Simulation summary

O (P4_2/mnm), at 4 GPa by rev-vdW-DF2 (remark: doubtful: a reported test of magnetic order or of stability may not show what is said of it) -> total magnetic moment per atom 1.0 μB per atom
Sr2LaFe3O9 (P-3m1) by TM -> total magnetic moment per atom 0.7 μB per atom
Pd3Pt4Cr (I4/mmm) by PBEsol -> total magnetic moment per atom 0.3 μB per atom
Ni3Au4 (Cm) by v2-sregTM -> total magnetic moment per atom 0.2 μB per atom